Calculated properties

According to PBEsol, cubic monostrontium ruthenate has a formation energy of -1.85 eV/atom.
According to PBEsol, a free-standing 2D crystal of Mo3S4Se2 has a formation energy of -0.88 eV/atom.
At the SevenNet-0 (machine-learned potential) level, SrMgFeH6 in F-43m shows a formation energy of -0.42 eV/atom.
According to PBE, SnFeBa2O6 in #47 has a formation energy of -2.08 eV/atom.
According to optB88-vdW, Ga5CuSe8 in #216 has a formation energy of -0.45 eV/atom.
According to PBEsol+D3(BJ), Sn2Pb2Cu in #37 (remark: doubtful: it includes the strain energy of another functional's geometry) has a formation energy of 0.06 eV/atom.
According to r2SCAN, V2Ti4CN in #164 has a formation energy of -0.65 eV/atom.
At the PBEsol level, Au3Ga in Pm-3m shows a formation energy of -0.06 eV/atom.
At the PBE level, MgPbSSe in R3m shows a formation energy of -0.89 eV/atom.
At the PBE level, GaInB2N4 in #156 shows a formation energy of -0.05 eV/atom.
At the PBE level, MnFe2CoNi8 in C2/m shows a formation energy of -0.09 eV/atom.
According to SCAN, WMoS4 in P-6m2 (remark: doubtful: it includes the strain energy of another functional's geometry) has a formation energy of -0.90 eV/atom.
At the PBEsol level, LiOsO3 in R-3c shows a formation energy of -1.41 eV/atom.
According to LDA, MoTiSSe3 in #156 (remark: doubtful: it includes the strain energy of another functional's geometry) has a formation energy of -0.96 eV/atom.
According to optB88-vdW, Mo2WReS8 in #187 (remark: doubtful: it includes the strain energy of another functional's geometry) has a formation energy of -0.94 eV/atom.
According to PBE, MoCrO6 in Pm (remark: doubtful: it includes the strain energy of another functional's geometry) has a formation energy of -1.71 eV/atom.
According to PET-OMat-S (machine-learned potential), AlInAs2 in #187 has a formation energy of -0.07 eV/atom.
At the LDA level, RuAuC2O6 in #148 shows a formation energy of -1.08 eV/atom.
At the revTPSS level, TaSi3Ge4 in #215 shows a formation energy of 0.47 eV/atom.
At the PBE level, Lu4Mn5Fe3 in P63/mmc shows a formation energy of -0.06 eV/atom.
According to LDA, Ti2O3 in R-3m (remark: doubtful: it relaxed to a cell whose proportions differ from the given one's by over 8%) has a formation energy of -2.64 eV/atom. Experiment gives Ti2O3 (β, R-3c) a formation enthalpy of -1520.9 kJ/mol (298 K).
At the MACE-MPA-0 (machine-learned potential) level, NdCoAuSi3 in P-6m2 (remark: not the ground state) shows a formation energy of -0.38 eV/atom.
At the PET-OMat-S (machine-learned potential) level, B4PN3 in #215 shows a formation energy of -0.59 eV/atom.
At the PET-MAD-S 1.6 (machine-learned potential) level, palladium ditelluride in #61 (remark: doubtful: it includes the strain energy of another functional's geometry) shows a formation energy of -0.28 eV/atom. When PdTe2 (P-3m1) is measured, the formation enthalpy is -75.75 kJ/mol, or -0.2617 eV/atom (298.15 K, solution calorimetry).
According to MS2, WTa2C3 in #164 (remark: doubtful: it includes the strain energy of another functional's geometry) has a formation energy of -0.26 eV/atom.
According to PBE, paraelectric lithium metaniobate has a formation energy of -2.53 eV/atom. Measurements on LiNbO3 (hexagonal, R3c) find a formation enthalpy of -1365.2 kJ/mol (298 K).
According to PET-OMat-S (machine-learned potential), Cr4N in #215 has a formation energy of 0.29 eV/atom.
At the PBE level, Li6PAs in #123 shows a formation energy of -0.47 eV/atom.
According to LDA, ZrNbBa2O6 in #123 (remark: doubtful: it includes the strain energy of another functional's geometry) has a formation energy of -3.43 eV/atom.
According to MACE-MPA-0+D3(BJ) (machine-learned potential), Pt3InAgO8 in #160 has a formation energy of -0.78 eV/atom.
According to rev-vdW-DF2, Sr2Pd2In in C2/c (remark: doubtful: it includes the strain energy of another functional's geometry) has a formation energy of -0.63 eV/atom.
At the r2SCAN level, SnSiO4 in P-6m2 (remark: doubtful: it includes the strain energy of another functional's geometry) shows a formation energy of -2.18 eV/atom.